First-principles data

crystal; symmetry; system; functional; remark; result
an isolated pair of neutral Ne and Al atoms; -; lowest electronic state found; scalar-relativistic r2SCAN; -; "energy of the next electron configuration found above the lowest (2.8 Å apart) 0.28 eV; energy of the next electron configuration found above the lowest (3 Å apart) 0.18 eV"
gas-phase reaction NH3 + cyclo[OSiH2OSiH2OSiH2] → NH2SiH2OSiH2OSiH2OH; -; "second reactant: a molecular model of a siloxane ring of three Si; surface modeled: silica"; ωB97M-V//ωB97X-D3(BJ); not checked against measurements; activation enthalpy at 298 K (from separated reactants, singlet path) 112.0 kJ/mol
clean Rh(111); -; ordered monolayer of the thiol C12H26S (R-SH → RS* + ½ H2, R = dodecyl); rev-vdW-DF2; "not checked against measurements; a small difference, which magnifies errors"; "reaction energy per added molecule (on going from 4.02 to 4.60 per nm², negative if favourable) -2.6 eV; reaction energy per added molecule (on going from 4.60 to 5.36 per nm², negative if favourable) -1.8 eV"
an isolated pair of neutral Ti and Xe atoms; -; lowest electronic state found, head-on collision, by centre-of-mass energy; scalar-relativistic r2SCAN; not checked against measurements; "distance of closest approach (at 300 eV) 0.878 Å; distance of closest approach (at 1000 eV) 0.615 Å; distance of closest approach (at 3000 eV) 0.4303 Å"
V_O defect in amorphous In-Zn oxide, In/Zn = 1/5; -; -; r²SCAN; "a learned potential made the glass; not checked against measurements; the RPA puts such levels lower in energy; some of its traps are shallow in r2SCAN, and may ionise in a larger cell"; standard deviation over samples of the transition level (+2/0, between each charge's most stable site) 0.19 eV
a-InGaZnO₄ (cooling rate 3 K/ps); -; O atom (bonded to 1 In, 2 Ga and 1 Zn at 1.86 to 2.23 Å), quenched, defect-free, sample ID 7; HSE06 on r2SCAN geometries; "such values missed their lab check; a learned potential made the glass; the sign means little, as η is near 1"; quadrupole coupling C_Q of ¹⁷O 3.23 MHz
gas-phase reaction Zr(OMe)3(SMe) → Zr(OMe)3 + SMe; -; -; CCSD(T)//PBE0-D3(BJ); not checked against measurements; bond dissociation enthalpy at 298 K 350.3 kJ/mol
*CH₃NC(CH₃)NCH₂ → *CH₃NC(CH₃)NCH + *H over Ru(101̄5); -; -; optB88-vdW//rev-vdW-DF2; the same calculation in rev-vdW-DF2 missed its lab check; "activation barrier from the adsorbed reactant 0.88 eV; energy of the transition state relative to the gas-phase reactant -2.82 eV"
gaseous Ca(OH)⁺; -; singlet, cation of: hydroxocalcium; ωB97X-D3(BJ); -; zero-point energy 0.352 eV
F-43m SiGe containing 7.3×10²⁰ cm⁻³ of Tl_Si defects (3.12% of Si sites); -; chemically ordered alloy, periodic neutral impurities, r2SCAN lattice of the undoped host, spin-orbit coupling neglected; LAK on r2SCAN geometries; "not checked against measurements; the mass is rough, as the band is strongly mixed"; band velocity relative to the undoped band's (corrected for the array's band folding, at the Fermi surface) 0.95
H₃O⁺-assisted cleavage of the Si–N bond by HF in water for the Si(OH)₃-NHBH₂ cluster model of SiBN; -; microsolvated by 3 additional H2O, c(preassociated etchant) = 1 mol/L, associative path; LC-ωPBE-D3(BJ)/SMD//B3LYP-D4; "this method missed its lab check; the change with temperature is unreliable; ωB97M-V's Si-N barriers are far below those from measured etch rates"; log10 of the Eyring rate per bond in s⁻¹ (80 °C, 1 mol/L of preassociated etchant) 1.4
clean Pt(111); -; inhibitor layer of butanal (bound by butanal → C4H7O* + ½ H2), 1.67 nm² periodic slab model; optB88-vdW//r2SCAN+rVV10; r2SCAN+rVV10 missed its lab check on layers' densities and losses; "reaction energy per added molecule (from 0 to 0.6 per nm²) -1.22 eV; reaction energy per added molecule (from 0.6 to 1.2 per nm²) -1.22 eV; reaction energy per added molecule (from 1.2 to 1.8 per nm²) -1.26 eV; reaction energy per added molecule (from 1.8 to 2.4 per nm²) -1.25 eV; reaction energy per added molecule (from 2.4 to 3.6 per nm²) -1.37 eV; reaction energy per added molecule (from 3.6 to 4.2 per nm²) -1.38 eV"
β-Si3N4(0001) with 6.0 NH2 and 6.0 NH per nm²; -; "etch step (*N)2SiF2 + H2O(g) → (*N)SiF2(OH) + *NH (H2O breaking the Si-N back bond; once the site has reacted with 1 HF; the site also has a dative bond to *NH2), 1.50 nm² cell"; HSE06-D3(BJ)//r2SCAN+rVV10; not checked against measurements; "adsorption energy before reaction (negative if bound) -0.55 eV; reaction energy (from the separated reactants to the product) -0.54 eV"
SiO2 on the polar faces of 4H-SiC; -; "C vacancy with 3 N in place of 3 Si beside it (charge -3; 3.8 Å into the 4H-SiC from the interface at the Si face (0001) of 4H-SiC; nearest its centre are N at 0.9 Å, C at 2.0 Å and Si at 2.0 Å) in a stack"; PBEsol on HSE06 geometries; "atoms' shifts narrowly missed their lab check; one small model of the interface; includes a wider rearrangement of the stack; atoms move off their sites"; "initial-state Si 2p binding-energy shift caused by the defect (one atom 4.3 Å from the defect's centre) -0.69 eV; initial-state C 1s binding-energy shift caused by the defect (one atom 4.7 Å from the defect's centre) -1.06 eV; initial-state Si 2p binding-energy shift caused by the defect (one atom 4.9 Å from the defect's centre) -0.98 eV; initial-state Si 2p binding-energy shift caused by the defect (one atom 5.0 Å from the defect's centre) -1.12 eV; initial-state C 1s binding-energy shift caused by the defect (one atom 5.0 Å from the defect's centre) -0.73 eV; initial-state Si 2p binding-energy shift caused by the defect (one atom 5.1 Å from the defect's centre) -0.86 eV"
AlCu; C2/m; Si_Al, Al sublattice 2d, lattice parameter β = 125°; r²SCAN; not checked against measurements; "formation energy relative to that of Si's most stable site (extreme Cu-rich limit, where a native defect costs no energy) 0.00 eV; formation energy relative to that of Si's most stable site (extreme Al-rich limit, where a native defect costs no energy) 0.18 eV; formation energy relative to that of Si's most stable site (chemical potentials midway between their two extremes) 0.00 eV"
CH₄/Ge(100)-(2×1)-Cl (one Cl bonded to each dimer atom); -; molecular adsorption, coverage 0.78 nm⁻²; r2SCAN+rVV10; -; "shortest nonbonded distance from adsorbate H to surface Cl 3.12 Å; largest change in C-H bond length on adsorption 0.001 Å"
α-quartz SiO2(0001) with 9.7 geminal silanols per nm²; -; ordered monolayer of the aminosilane C15H35NOSi (O-H* + R-SiMe2(NMe2) → O-SiMe2R* + HNMe2, R = 11-hydroxyundecyl), 2.44 molecules per nm², 2 per cell; optB88-vdW on rev-vdW-DF2 geometries; not checked against measurements; reaction energy per molecule (from the uncoated surface and the gas, negative if favourable) -1.76 eV
oxygen at the Σ5 [001](210) symmetrical tilt grain boundary in fcc iridium; -; interstitial segregant, 1.21 atoms/nm² of boundary; LAK + Landauer transport; "the same calculation in r2SCAN missed its lab check on pure metals' clean boundaries; may not be converged"; "specific resistance added to the clean boundary's 0.078 fΩ m²; specific resistance 0.565 fΩ m²; mean electron reflection probability 53.3 %; Landauer conductance per area 0.9433 ×10¹⁵ S/m²"
the gas-phase dissociative electron attachment e⁻ + SbH2(NH2) → SbH2 + NH2⁻; -; -; B2GP-PLYP-D3(BJ)//ωB97X-D3(BJ); not checked against measurements; thermochemical threshold energy at 0 K 1.87 eV
GaP; F-43m; in tension along [110], other stresses relaxed; r²SCAN; -; stiffness of the softest long-wavelength acoustic wave (at 22.5% tensile strain) 5.4 GPa
w-GaN:La with La at 16.7% of cation sites; -; ε = -3% (biaxial), (0001) film, Ga₄₀La₈N₄₈ SQS supercell, collective wurtzite-to-wurtzite inversion via the layered-hexagonal geometry; GGA-PBEsol; not checked against measurements; "switching barrier 441.0 meV per formula unit; energy of the reversed state relative to the start, with the dopants left in place 10.6 meV per formula unit; spontaneous polarization (half the charge switched along c) 133.2 μC/cm²"
2-atom ruthenium cluster adsorbed on the (2×1)-reconstructed Si(100) surface passivated by one OH and one H per dimer, with all OH aligned on one side of the row; -; lowest-energy structure found, surface reactions included; HSE06+D3(BJ)//r2SCAN+rVV10; "the same calculation in r2SCAN+rVV10 missed its lab check; an atom lies within the surface; it reacts with the surface, and a lower structure may well be missing; the program warned about an electronic state"; "binding energy per atom against isolated adatoms (positive if bound) 0.21 eV; binding energy per atom against free atoms (positive if bound) 4.64 eV"
gas-phase oxidative addition IrCp + SiH2Cl2 → IrH(SiHCl2)Cp; -; -; PBE0-D3(BJ)//ωB97X-D3(BJ); "the same calculation in ωB97M-V missed its lab check on transition metals' reaction enthalpies; strong spin-orbit coupling is left out"; reaction enthalpy at 298 K -362.0 kJ/mol
SiMe4 adsorbed on hydroxylated rutile SnO2(110), with 4.7 terminal OH and 4.7 bridging OH per nm²; -; molecular adsorption, coverage 0.78 nm⁻²; ωB97M-V//r2SCAN+rVV10; "not checked against measurements; depends on the slab's thickness"; adsorption energy (negative if bound) -0.45 eV